Calculated properties

Formula; Space group; Theory; Result; observed
Hf3Nb2B6; Cmmm; r²SCAN; "density 10.31 g/cm³; energy above competing phases 9 meV/atom; cohesive energy 7.17 eV/atom; states at Fermi level 0.25 per eV per atom"; -
GeAs2Te4; R-3m; r²SCAN+rVV10; "density 6.32 g/cm³; cohesive energy 2.89 eV/atom"; density = 6.26 g/cm³ (trigonal, X-ray density)